Computed values

Crystal; Space group; Method; Remark; Bulk-to-shear modulus ratio; Longitudinal sound velocity vL [km/s]; Speed of sound (transverse waves) [km/s]; Average sound velocity [km/s]; TD [K]; Minimal lattice thermal conductivity (k_min) [W/m·K]; experimental value
Ti2TlC MAX phase; -; r²SCAN; metallic, and in good metals electrons carry most of the heat; 1.40; 5.58; 3.37; 3.73; 447; 1.1; -
CaNiAlSi2 (calcium nickel aluminum silicide); No. 119; r²SCAN; metallic, and in good metals electrons carry most of the heat; 1.54; 7.18; 4.23; 4.69; 550; 1.3; -
AgScCr2O8·2H2O; No. 2; r²SCAN; -; 2.64; 4.75; 2.38; 2.67; 356; 1.1; -
SrY4Pd5; P4/mmm; r²SCAN; metallic, and in good metals electrons carry most of the heat; 2.68; 4.05; 2.02; 2.27; 240; 0.57; -
EuCu2Si2 (europium copper silicide); No. 139; r²SCAN; metallic, and in good metals electrons carry most of the heat; 1.48; 5.33; 3.18; 3.51; 412; 1.0; -
YAu2(SO4)4; No. 12; r²SCAN; -; 1.67; 4.25; 2.46; 2.73; 338; 0.88; -
C6H18Cl2N2O2; P-1; r2SCAN+rVV10; -; 2.60; 4.32; 2.18; 2.44; 356; 1.2; -
Ca5Pd2In; I4/mcm; r²SCAN; metallic, and in good metals electrons carry most of the heat; 1.97; 4.04; 2.22; 2.48; 242; 0.51; -
Ba3MgSi2 (barium magnesium silicide); No. 72; r²SCAN; -; 1.68; 3.48; 2.01; 2.23; 203; 0.39; -
C8H6ClF3N2O4; P-1; r2SCAN+rVV10; -; 2.77; 3.32; 1.64; 1.84; 250; 0.76; -
Mn-Rh compound Mn3Rh; No. 139; r²SCAN; metallic, and in good metals electrons carry most of the heat; 1.66; 5.25; 3.03; 3.37; 415; 1.1; -
GaAl14Si (gallium aluminum silicide); No. 38; r²SCAN; metallic, and in good metals electrons carry most of the heat; 2.86; 6.48; 3.16; 3.55; 421; 1.1; -
orthorhombic I; No. 64; r2SCAN+rVV10; -; 1.54; 2.27; 1.34; 1.48; 129; 0.23; Debye temperature 106 K (calorimetric, fitted to heat capacity curve)
Cs2Al2As2O7; No. 44; r²SCAN; -; 2.59; 4.45; 2.25; 2.52; 282; 0.70; -
Mg-Ir-Sn compound Mg8IrSn2; No. 71; r²SCAN; metallic, and in good metals electrons carry most of the heat; 2.21; 4.36; 2.32; 2.59; 279; 0.65; -
Ba2NbMoN5; Cmc21; r²SCAN; -; 2.52; 4.83; 2.46; 2.75; 321; 0.83; -
Ca4SeS3; No. 13; r²SCAN; -; 1.43; 6.24; 3.76; 4.15; 430; 0.92; -
La8PSe4S3; No. 166; r2SCAN+rVV10; metallic, and in good metals electrons carry most of the heat; 1.89; 4.74; 2.64; 2.94; 292; 0.62; -
Ba-Ag-Al compound BaAg2Al4; No. 65; r²SCAN; metallic, and in good metals electrons carry most of the heat; 3.03; 4.10; 1.96; 2.21; 237; 0.58; -
La3Ir2Cu2Si4 (lanthanum iridium copper silicide); No. 71; r²SCAN; metallic, and in good metals electrons carry most of the heat; 1.66; 5.18; 2.99; 3.32; 368; 0.86; -
Ba2BiCu2S5 (barium bismuth copper sulfide); No. 12; r²SCAN; metallic, and in good metals electrons carry most of the heat; 2.08; 4.09; 2.21; 2.47; 256; 0.57; -
Y-Mg-Cu compound YMgCu; No. 12; r²SCAN; metallic, and in good metals electrons carry most of the heat; 2.95; 4.36; 2.11; 2.37; 253; 0.61; -
TlB3O5; No. 15; r²SCAN; -; 1.53; 4.90; 2.89; 3.21; 431; 1.2; -
La4RuPd3; Pmm2; r²SCAN; metallic, and in good metals electrons carry most of the heat; 3.73; 3.40; 1.51; 1.70; 174; 0.42; -
Cu13Si2 (copper silicide); No. 2; r²SCAN; metallic, and in good metals electrons carry most of the heat; 3.14; 5.25; 2.48; 2.79; 368; 1.1; -
La2Zn3AlGe4 (lanthanum zinc aluminum germanide); No. 115; r²SCAN; metallic, and in good metals electrons carry most of the heat; 2.70; 4.17; 2.08; 2.33; 254; 0.62; -
Y4CON2; I4/mmm; r²SCAN; metallic, and in good metals electrons carry most of the heat; 1.30; 7.40; 4.56; 5.03; 608; 1.5; -
Hf-Pt-Sn compound HfPtSn; No. 216; r²SCAN; -; 2.09; 4.43; 2.40; 2.67; 287; 0.67; -
Ni-Zn-Al compound Ni12Zn3Al; No. 123; r²SCAN; metallic, and in good metals electrons carry most of the heat; 2.35; 5.92; 3.09; 3.45; 462; 1.4; -
NiAl2GeO6; No. 146; r2SCAN+U; -; 1.77; 8.97; 5.09; 5.66; 809; 2.5; -
Sr-Ga-Al compound Sr3Ga3Al8; No. 71; r²SCAN; metallic, and in good metals electrons carry most of the heat; 1.63; 4.99; 2.90; 3.21; 342; 0.77; -
Ta-Nb compound TaNb10; No. 12; r²SCAN; metallic, and in good metals electrons carry most of the heat; 6.39; 4.80; 1.73; 1.96; 223; 0.67; -